{"formula": "TaNb3As2Bi2", "sg": "Pmm2", "xc": "PET-OMat-S (machine-learned potential)", "VRH shear modulus G [GPa]": 62.81, "Young's modulus (Voigt–Reuss–Hill average) [GPa]": 162.9, "Voigt-Reuss-Hill Poisson ratio ν_VRH": 0.297, "aggregate compressional wave velocity V_P [km s⁻¹]": 4.587, "polycrystalline shear wave velocity [km s⁻¹]": 2.466, "Debye characteristic temperature from elastic data [K]": 298.8}
{"formula": "TaSiC2", "sg": "P63mc, No. 186", "xc": "DFT-PBEsol", "average volume per atom [A^3/atom]": 12.2}